According to r²SCAN, Al<sub>6</sub>Zn<sub>3</sub>Ce [P-6m2] has a formation enthalpy of -0.16 eV per atom.